compound	symmetry	functional	theoretical band gap [eV]	expt.
Zn2Li2Se3	R-3m	HSE06+D3	2.47	-
SrSi2-type barium silicide	-	r2SCAN	0.18	BaSi2 (orthorhombic BaSi2 type, Pnma): band gap 1.3 eV (300 K, indirect)
ZrHfAs	I4/mmm	r2SCAN	0.00	-
Sr2Mn2CuAs3	P63/mmc	HSE06	0.75	-
Mg2TlLiTe3	P3m1	G0W0 with spin-orbit coupling	2.47	-
Li2GeTe3	Cmc2_1	HSE06	1.51	-
BaTeF6	Fdd2	HSE06	7.12	-
antifluorite dipotassium telluride	-	HSE06	2.94	-